First-principles data

## YScS2 (R-3m, No. 166)
r²SCAN+rVV10 results
remark: metallic, and in good metals electrons carry most of the heat
Debye-averaged speed of sound: 3.74 km/s
max. P-wave velocity V_P over all directions: 7.70 km/s
minimum sound velocity over all directions: 2.64 km/s
polycrystalline acoustic impedance: 27.5 MRayl
κ_min (Cahill, 300 K): 0.91 W m-1 K-1

## CoAl4(001) surface (Imma, No. 74), no spin
r2SCAN results
electron work function: 3.97 eV